Calculated properties

SiF<sub>3</sub>-SnH<sub>3</sub> + H<sub>2</sub>O<sub>2</sub> reaction in water (Si–Sn bond oxidation, cluster model of SiGeSn), 3 further explicit waters, etchant at 1 mol/L, multistep oxidation; ωB97M-V/SMD//B3LYP-D4 (remark: this method missed its lab check); Gibbs free energy of activation ΔG‡ at 25 °C for the greatest climb from the reactants or any previously reached minimum: 72.0 kJ/mol; log10 of the Eyring rate constant per bond (s⁻¹) at 25 °C and 1 M etchant: 0.2; log10 of the bimolecular Eyring rate constant per bond (L mol⁻¹ s⁻¹, 25 °C, dilute limit): 0.2
attack of the F⁻ ion on Si(SiH<sub>3</sub>)<sub>3</sub>–Cl (a cluster mimicking halogen-etched silicon) with Si–Cl bond cleavage under aqueous conditions, no further explicit waters, etchant at 1 mol/L, direct path with no adduct; r²SCAN-D4/SMD//B3LYP-D4 (remark: this method missed its lab check; rough, as its top isn't a saddle; with so few waters the separated reactants lie too high, so the etchant seems too reactive); Gibbs free energy of activation ΔG‡ at 25 °C for the greatest climb from the reactants or any previously reached minimum: 17.2 kJ/mol; log10 of the Eyring rate constant per bond (s⁻¹) at 25 °C and 1 M etchant: 9.8
aqueous Si–O cleavage of Si(OH)F<sub>2</sub>-OH by the HF/H<sub>3</sub>O⁺ pair, 3 further explicit waters, etchant at 1 mol/L, its parts already together, associative path; ωB97M-V/SMD//B3LYP-D4 (remark: this method missed its lab check); Gibbs free energy of activation ΔG‡ at 25 °C for the greatest climb from the reactants or any previously reached minimum: 45.8 kJ/mol; log10(k<sub>Eyring</sub>/s⁻¹) per bond at 25 °C with 1 mol/L pre-associated etchant: 4.8
hydrolytic cleavage of the silicon–tin bond of the SiGeSn model compound Si(OH)<sub>3</sub>-SnH<sub>3</sub> by H2O in an aqueous medium, 3 further explicit waters, in pure water, an alternative to the lowest path found, associative path; ωB97M-V/SMD//B3LYP-D4 (remark: this method missed its lab check); Gibbs free energy of activation ΔG‡ at 25 °C for the greatest climb from the reactants or any previously reached minimum: 60.1 kJ/mol
aqueous cleavage of the Hf-O bond of Hf(OH)3-OTi(OH)3 (a cluster model of doped or mixed HfO2) by F⁻, 3 further explicit waters, etchant at 1 mol/L, an alternative to the lowest path found, a path on which the metal first binds the new group; r²SCAN-D4/SMD//B3LYP-D4 (remark: this method missed its lab check; the metal has fewer neighbors than in many solids, so may react far more easily than its film; the metal may hold too few waters; ωB97M-V's barriers on metals are below measured ones; forms with a further bridge, which can be much lower, were left out); Gibbs free energy of activation ΔG‡ at 25 °C for the greatest climb from the reactants or any previously reached minimum: 59.8 kJ/mol
SiO<sub>2</sub> etching by aqueous HF<sub>2</sub>⁻ plus NH<sub>4</sub>⁺ (cluster SiF<sub>3</sub>-OSiH<sub>3</sub>, Si-O bond broken), 3 further explicit waters, etchant at 1 mol/L, its parts already together, associative path; PBE0-D3(BJ)/SMD//B3LYP-D4 (remark: this method missed its lab check); Gibbs free energy of activation ΔG‡ at 25 °C for the greatest climb from the reactants or any previously reached minimum: 29.1 kJ/mol; log10(k<sub>Eyring</sub>/s⁻¹) per bond at 25 °C with 1 mol/L pre-associated etchant: 7.7
the aqueous cleavage of the Ge-Ge bond of GeH2(GeH3)-GeH3 (a cluster model of germanium) by water (helped by HF), 3 further explicit waters, etchant at 1 mol/L, direct path with no adduct; ωB97M-V/SMD//B3LYP-D4 (remark: this method missed its lab check; ωB97M-V's barriers for Ge and SiGe are far above those from measured etch rates); Gibbs free energy of activation ΔG‡ at 25 °C for the greatest climb from the reactants or any previously reached minimum: 164.9 kJ/mol; log10 of the Eyring rate constant per bond (s⁻¹) at 25 °C and 1 M etchant: -16.1; log10 of the bimolecular Eyring rate constant per bond (L mol⁻¹ s⁻¹, 25 °C, dilute limit): -16.1
hydrolytic cleavage of the indium–phosphorus bond of the InP model compound In(OH)<sub>2</sub>(H<sub>2</sub>O)-PH<sub>2</sub> by H2O in an aqueous medium, 1 further explicit water, in pure water, hydrolysis; PBE0-D3(BJ)/SMD//B3LYP-D4 (remark: this method missed its lab check; the metal has fewer neighbors than in many solids, so may react far more easily than its film; the metal may hold too few waters; ωB97M-V's barriers on metals are below measured ones); Gibbs free energy of activation ΔG‡ at 25 °C for the greatest climb from the reactants or any previously reached minimum: 81.6 kJ/mol; log10 k (Eyring, per bond, k in s⁻¹, 25 °C, pure water): -1.5